First-principles data

Task: estimate the r2SCAN result for ScCr6Ge6 [P6/mmm] (no spin).
Answer: formation energy from the elements -0.1 eV per atom

Task: estimate the r2SCAN result for monoclinic V$_{2}$BeP [P2$_{1}$/m].
Answer: formation energy from the elements -0.7 eV per atom

Task: estimate the r2SCAN result for tetragonal Cu$_{4}$SnS$_{5}$ [I$\bar{4}$m2].
Answer: formation energy from the elements -0.3 eV per atom

Task: estimate the r2SCAN result for FeNi [Pm-3m].
Answer: formation energy from the elements 0.0 eV per atom

Q: What does r2SCAN give for monoclinic Sr$_{2}$MnSbO$_{6}$ [C2/m]?
A: The formation energy from the elements is -2.5 eV per atom.

Q: What does r2SCAN give for double perovskite barium zinc tungstate?
A: The formation energy from the elements is -2.7 eV per atom.

Q: What does r2SCAN give for tetragonal HfNi$_{4}$P$_{2}$ [P4$_{2}$/mnm]?
A: The formation energy from the elements is -0.8 eV per atom.

Q: What does r2SCAN give for orthorhombic Mg$_{3}$CrN$_{4}$ [Pmn2$_{1}$]?
A: The formation energy from the elements is -0.9 eV per atom.

Task: estimate the r2SCAN+rVV10 result for trigonal Cr$_{2}$Se$_{2}$BrCl [P3m1].
Answer: formation energy from the elements -1.1 eV per atom

Q: What does r2SCAN+U give for orthorhombic SrV$_{2}$O$_{5}$ [Pmmn]?
A: The formation energy from the elements is -2.8 eV per atom.

Task: estimate the r2SCAN+U result for BaLaBiNiO6 [I-4].
Answer: formation energy from the elements -2.2 eV per atom

Q: What does r2SCAN+rVV10 give for orthorhombic CsSbS$_{2}$ [Pbcn]?
A: The formation energy from the elements is -0.8 eV per atom.

Q: What does r2SCAN+U give for cubic Li$_{4}$CoF$_{7}$ [F$\bar{4}$3m]?
A: The formation energy from the elements is -2.8 eV per atom.

Task: estimate the optB86b-vdW result for Cs5SbI2 [P4/mmm].
Answer: formation energy from the elements -1.0 eV per atom

Task: estimate the r2SCAN result for NaSn2BS6 [I-42d].
Answer: formation energy from the elements -0.6 eV per atom

Q: What does r2SCAN give for rhombohedral KFe$_{2}$(PO$_{4}$)$_{2}$ [R$\bar{3}$]?
A: The formation energy from the elements is -2.2 eV per atom.